{"compound": "CsRbPo4", "space_group": "P4/mmm", "method": "r2SCAN+rVV10", "formation energy [eV/atom]": -0.63}